Calculated properties

r2SCAN+rVV10 predicts that the reaction La-O + HCl → La-Cl + H-O of one molecule with one La-O bond in vitreous La$_{2}$Si$_{2}$O$_{7}$ (at a representative 2.64 Å La–O bond, with the attacked La coordinated by 8 O, and the leaving O by 1 Si and 3 La at 94°, 98° and 113° to that bond) (remark: a learned potential made the glass; other bonds change too; the molecule falls apart with no barrier; the attacked bond doesn't fully break) has a ZPE(products) − ZPE(free reactant molecule) − ZPE(empty glass) of 0.13 eV.